Simulation summary

[PBEsol] cubic MgAg₂In [Fm-3m, no. 225]: incompressibility = 83 GPa
[PBEsol] trigonal BeZnSeTe [P3m1, no. 156]: direction-averaged n(0) = 2.716
[PBEsol on HSE06 bands + spin-orbit coupling] ScAlN2 [R3m]: mean mobility of electrons over crystal directions at 300 K = 33.62 cm2/V·s, electron mobility perpendicular to the c axis at 300 K = 25.58 cm2/V·s, electron mobility μ_e in the c direction at 300 K = 49.68 cm2/V·s
[PBEsol+D3] half-Heusler lithium zinc arsenide: effective mass of electrons = 0.06 m_0